DFT results

Ca3Hg4Po (space group P-3m1) by DFT-r2SCAN -> ratio of the middle to the lowest plasma frequency 12.8
Ba$_3$Pt$_2$Bi$_2$I (space group #194) by r2SCAN+rVV10 -> ratio of the middle to the lowest plasma frequency 10.2
KYNi$_3$As$_3$O (space group #129) by DFT-r2SCAN -> ratio of the middle to the lowest plasma frequency 17.7